Calculated properties

| Crystal | Space group | Case | Method | Remark | Result |
|---|---|---|---|---|---|
| gas-phase ion-pair formation e⁻ + Ge(OMe) → Ge⁻ + OCH3⁺ (rearranged) + e⁻ | - | - | CCSD(T)//ωB97X-D3(BJ) | not checked against measurements | thermochemical threshold Eth(0 K) 9.57 eV |
| a 5-layer stack of WS2 in AbA CaC AbA CaC AcA stacking | - | sites lettered from the bottom, anions in capitals | HSE06 on r2SCAN+rVV10 geometries | not checked against measurements | theoretical band gap 1.7 eV |
| InGaZnO4 in a low-density amorphous state at 4.75 g/cm³ | - | O atom (bonded to 1 In, 1 Ga and 1 Zn at 1.85 to 2.05 Å), defect-free, quenched sample 6 | LAK on r2SCAN geometries | such values missed their lab check; a learned potential made the glass | NQCC C_Q for ¹⁷O 4.68 MHz |
| the 180° domain wall on (10-10) in wurtzite GaN | - | the zigzag inversion boundary IDB*, at -4% biaxial strain across the polar axis | LDA on r2SCAN+rVV10 geometries | not checked against measurements | γDW 434.3 mJ/m²; ΔE‡ for a one-step displacement of the whole domain wall, per wall area 818.4 mJ/m² |
| gaseous Rh(hfac)⁻ | - | anion of: (hexafluoroacetylacetonato)rhodium | ωB97M-V//ωB97X-D3(BJ) | spin-contaminated | spin multiplicity of the ground state 2 |
| gaseous RuMe | - | name: methylruthenium | ωB97M-V without VV10//ωB97X-D3(BJ) | - | permanent dipole moment 2.04 D |
| HfF(OH)2 → HfF(OH) + OH (gas phase) | - | - | PBE0-D3(BJ)//ωB97X-D3(BJ) | not checked against measurements | BDE(0 K) 5.47 eV |
| gas-phase reaction SnMe(NMe2)3 + H2O → Sn(NMe2)3(OH) + CH4 | - | - | ωB97M-V//PBE0-D3(BJ) | not checked against measurements; the barrier from the reactants' complex may be much higher | single-step enthalpy of the transition state relative to separated reactants at 298 K 129.8 kJ mol⁻¹; one-step Gibbs free energy barrier at 298 K and 1 bar relative to the separated reactants 178 kJ mol⁻¹; one-step Gibbs free energy barrier at 500 K and 1 bar relative to the separated reactants 210 kJ mol⁻¹; one-step Gibbs free energy barrier at 700 K and 1 bar relative to the separated reactants 241 kJ mol⁻¹ |
| the reaction CH2CH2CH2C* → CHCH2CH2C* + H* on Ru(0001) | - | - | optB88-vdW//rev-vdW-DF2 | not checked against measurements | reaction energy with each species adsorbed separately -0.12 eV |
| CF3COOH adsorbed on Si(111)-(1×1)-H with monolayer H termination of the top Si atoms | - | coverage 0.87 per nm², reacted: C2H2O2F3 (with H from the surface, on Si) | ωB97M-V//r2SCAN+rVV10 | not checked against measurements; other products may be lower | reactive adsorption energy relative to the gas-phase molecule (negative = exothermic) -1.52 eV |
| ZnTe | F-43m | coherent twin boundary on (111), a rotation twin | r2SCAN | not checked against measurements | planar fault energy 11.0 mJ/m²; unrelaxed fault energy 11.3 mJ/m² |
| oxygen vacancy in amorphous indium–gallium–zinc oxide (In:Ga:Zn atomic ratio 2:1:3) | - | 162-atom sample no. 6, Fermi level at the conduction band minimum, against ½O2 | r2SCAN | a learned potential made the glass; not checked against measurements | site-minimum formation energy, charge +2 1.60 eV; site-minimum formation energy, charge 0 2.77 eV |
| clean (110) surface of GaAs following HF adsorption to a coverage of 2.2 molecules/nm² | - | 1.35 nm² cell | HSE06//r2SCAN+rVV10 | r2SCAN+rVV10 missed its lab check on level shifts | change in vacuum level on surface modification, aligned to the potential in the slab interior 0.61 eV |
| hydrogenated amorphous silicon carbide (SiC:H) with 42% H (modelled as Si40C44H60) | - | one HCl molecule, at one cell's lowest site, centred 2.25 Å from the nearest atom of the undisturbed glass, closest contact H to C 1.79 Å, at rest | r2SCAN+rVV10 | the glass is a bond-switching model; for the intact gas, which may also react with the glass | QTAIM charge of the molecule -0.09 e; intramolecular bond distance 1.356 Å; maximum atomic displacement of the glass 0.22 Å; glass strain energy 0.13 eV |
| Cl on O's site in amorphous In2O3 | - | at an O site originally bonded to In at 2.09 Å, In at 2.14 Å, In at 2.21 Å, In at 2.27 Å, Fermi level at the conduction band minimum, against ½Cl2 and ½O2 | HSE06 | a learned potential made the glass; not checked against measurements; one site in one model; includes a lasting rearrangement of the glass | defect formation energy E^f[X^q] for q = -1 3.52 eV |
| the gas-phase ligand exchange TaF5 + SiH2Cl2 → TaClF4 + SiH2ClF | - | - | PW6B95-D3(BJ)//ωB97X-D3(BJ) | not checked against measurements | enthalpic barrier at 298 K from infinitely separated reactants along the singlet reaction path 28.3 kJ mol⁻¹ |